1. orthorhombic Mg$_{2}$CoV$_{2}$O$_{8}$ (space group Cmce): r²SCAN+U rigidity modulus 67 GPa, Young's modulus 171 GPa